- TaNbSn (space group I4mm): AM05 near-Fermi-level density of states (DOS, window half-width ≈ 0.4 eV) 0.539 states/eV per atom
- CaCoTeO5 (space group C2/c): HSE cell volume per atom 13.2 Å³/atom
- Mg4IrPdGe2 (space group P-6m2), Sn on the Ge site (next to 3 Ir), 12.5% Sn substitution: DFT-LDA near-Fermi-level density of states (DOS, window half-width ≈ 0.4 eV) 0.203 states/eV per atom
- TaPt2Se3Te3 (space group Cm): OFR2 (remark: doubtful: it includes the strain energy of another functional's geometry) ΔHf -0.40 eV per atom
- AgPSe (space group Pnma): r²SCAN cell volume per atom 22.8 Å³/atom
- Ti3SiO (space group Cmcm), Br substituting for O, 1 in 6: r2SCAN+D3(BJ) substitution energy 7.35 eV
- CuAu2Te4 (space group C2/m): PET-OMAD-S (machine-learned potential) ΔHf -0.02 eV per atom
- Y2RhAl8 (space group P4/mmm), Zn substituting for Al (site 3 of 3), 12.5% Zn: HSE near-Fermi-level density of states (DOS, window half-width ≈ 0.4 eV) 0.244 states/eV per atom
- Mg3Pt12Ge (space group P4/mmm): TM near-Fermi-level density of states (DOS, window half-width ≈ 0.4 eV) 0.674 states/eV per atom
- TiPd2In(110) slab (space group Fm-3m), 6.7 Å thick: HSE electron work function 4.24 eV
- CsRb3F8 (space group Immm): GGA-PBEsol ΔHf -1.73 eV per atom
- BaCaTe4(100) slab (space group P4/nbm), 10.3 Å thick: N12 ionization potential 4.33 eV
- ε-Fe5Al8, Ge on the Al site (11-fold site), 1 out of 16: HSE (remark: doubtful: it includes the strain energy of another functional's geometry) substitution energy 0.57 eV
- 2H-NbSe2 (space group P63/mmc), Cr on the Nb site, 1 out of 8: r2SCAN+rVV10 lattice constant a 3.455 Å, cell parameter along the c axis 12.99 Å, average distance from the impurity site to the 6 nearest atoms 2.555 Å, ΔV_atom/V_atom -0.462 %
- Ga2SnI6 (space group R3), 2D form, 1-layer: HSE06+D3 cleavage energy 0.11 J/m²
- Sc3Ti5N8 (space group R-3m), O on the N site (next to 3 Sc and 3 Ti), 12.5% O substitution: r²SCAN near-Fermi-level density of states (DOS, window half-width ≈ 0.4 eV) 0.376 states/eV per atom
- Zr2NbCN2 (space group I4/mmm), neutral Nb vacancy defect, supercell size: 30 atoms: r²SCAN avg. 1NN radial relaxation around the defect (+ outward, − inward) 0.075 Å, largest displacement of a host atom 0.154 Å
- V7Ge (space group Pm-3): HSE12s near-Fermi-level density of states (DOS, window half-width ≈ 0.4 eV) 0.699 states/eV per atom
- CaOCl (space group C2/m): rVV10 computed electronic band gap 2.61 eV
- NpCuPO (space group P4/nmm), neutral O vacancy defect, supercell size: 32 atoms: GGA-PBEsol near-Fermi-level density of states (DOS, window half-width ≈ 0.4 eV) 1.306 states/eV per atom, spin polarization ratio near the Fermi energy 93.70 %, M_tot per cell 26.37 μB, largest atomic spin magnetic moment 2.757 μB
- La2Rh3Au (space group R-3m), Cu on the Rh site, 1 out of 12: HSE near-Fermi-level density of states (DOS, window half-width ≈ 0.4 eV) 0.518 states/eV per atom
- CuGeO3, sheet: r2SCAN+rVV10 largest atomic spin magnetic moment 0.690 μB
- Y8CTe3S3 (space group R-3m), neutral Te antisite on the Y site (5-fold site), 30-atom supercell, referenced to the pure elements: HSE (remark: doubtful: it includes the strain energy of another functional's geometry) defect formation enthalpy ΔHf 1.79 eV
- MoCuAl4 (space group P4/mmm), Co on the Cu site, 1 out of 4: HISS near-Fermi-level density of states (DOS, window half-width ≈ 0.4 eV) 0.394 states/eV per atom
- CaBiO2Cl(010) slab (space group P21/m), 4.1 Å thick: GGA-PBEsol electron affinity 2.96 eV
- YScIr6B (space group F-43m): optB88-vdW (remark: doubtful: it includes the strain energy of another functional's geometry) ΔHf -0.71 eV per atom
- Gd2CoAl4Ge2(001) slab (space group I4/mmm), 9.7 Å thick: HSE12s (remark: doubtful: it includes the strain energy of another functional's geometry) surface energy σ 0.95 J/m²
- GeTiO4 (space group Pmmm): HSE cell volume per atom 9.8 Å³/atom
- BaGaSbF(101) slab (space group P4/nmm), 8.3 Å thick: optB88-vdW electron affinity 3.64 eV
- V2CrC2 (space group Cmc21): r²SCAN volumetric mass density 6.253 g/cm3, average nearest-neighbour interatomic distance 1.986 Å, lattice constant a 2.890 Å, cell parameter along the c axis 7.055 Å, mean Cr–neighbor distance (4 nearest neighbors) 2.080 Å, mean V–neighbor distance (4 nearest neighbors) 2.054 Å
- Ti4MoC4N (space group R-3m), S substituting for N, 1 in 4: r²SCAN near-Fermi-level density of states (DOS, window half-width ≈ 0.4 eV) 0.363 states/eV per atom
- Sr3LiPd3 (space group Cmcm): GGA-PBEsol cell volume per atom 24.4 Å³/atom